Computed values

Q: What does optB88-vdW give for WMo3S8 [No. 187] (ε_biax = +1% in the (0001) plane) (remark: doubtful)?
A: The CBM effective mass is 0.66 mₑ.

Task: estimate the PW91 result for a two-dimensional structure of PtTe2.
Answer: average in-plane Young's modulus of the sheet 60.51 N/m

Q: What does PBE give for In2GaN2Sb [No. 156]?
A: The ρ is 6.334 g/cm³, the mean NN distance is 2.211 Å, the unit-cell edge length a is 3.351 Å, the c-axis length is 12.11 Å and the mean bond length between the N site and its 4 nearest neighbours is 2.109 Å.

Q: What does EAM (force field) give for PdCo2Pt3Ni2 [No. 99]?
A: The C44 is 91.10 GPa.

Task: estimate the PBE result for Zn2SSe [No. 115] (ε_biax = +3% in the (001) plane).
Answer: energy difference ΔE with respect to the unstrained lattice 9.025 meV per atom and average in-plane stress (tensile positive) 2.238 GPa

Task: estimate the PBE result for Pb2SiN4 [No. 74] (remark: doubtful: it includes the strain energy of another functional's geometry).
Answer: formation energy from the elements 0.54 eV per atom

Q: What does r2SCAN give for VTiNbO6 [No. 8] (ε_biax = -3% in the (001) plane)?
A: The magnetic moment is 0.22 μB/atom.

Q: What does LDA give for La2RuAlO6 [No. 123] (at p = 8 GPa)?
A: The density of electronic states g(E) within roughly 0.2 eV on either side of the Fermi level is 0.271 states/eV per atom.

Task: estimate the PBE result for TiVSi2 [No. 65].
Answer: unit-cell edge length a 3.473 Å, lattice parameter b 4.267 Å, c-axis length 7.459 Å, ρ 4.656 g/cm³, mean NN distance 2.522 Å and minimum first-shell coordination distance d_min of Ti 2.601 Å

Task: estimate the r²SCAN+rVV10 result for Ni2Cu3Al3 [No. 12] (ε_biax = +3% in the (010) plane).
Answer: density of electronic states g(E) within roughly 0.2 eV on either side of the Fermi level 0.322 states/eV per atom

Task: estimate the r2SCAN result for Mn2SeTe [No. 187] (ε_biax = +1.6% in the (0001) plane).
Answer: magnetic moment 0.00 μB/atom

Q: What does PBE give for Mg2ZnO3 [No. 12]?
A: The volume is 9.8 Å^3/atom.

Measurements on Cu (Fm-3m) find a longitudinal speed of sound of 5.01 km/s (298 K) and a transverse speed of sound of 2270 m/s (298 K, rolled). Measurements on Cu (phase not stated) find a Poisson's ratio of 0.35 (rolled, annealed).
Task: estimate the PBE result for hcp Cu.
Answer: C13 85.63 GPa, C33 246.4 GPa, C44 41.88 GPa, Voigt-Reuss-Hill Poisson ratio ν_VRH 0.340, longitudinal wave speed c_L in a polycrystal 4.822 km s⁻¹ and S-wave velocity of the polycrystalline material 2.375 km s⁻¹

Q: What does PBEsol give for Fe2TaNbO8 [No. 44] (remark: not the ground state; doubtful)?
A: The calculated VBM–CBM gap is 0.21 eV.

Q: What does MACE-MPA-0 (machine-learned potential) give for NaAgClBr [R3m] (+3% biaxial strain in the (0001) plane, other dimensions held) (remark: without LO-TO splitting)?
A: The maximum zone-center phonon frequency (no LO-TO splitting) is 139 1/cm.

Q: What does PBE give for WN2 [Fd-3m] (+1.5% uniaxial strain along [001]) (remark: without LO-TO splitting)?
A: The maximum zone-center phonon frequency (no LO-TO splitting) is 1206 1/cm.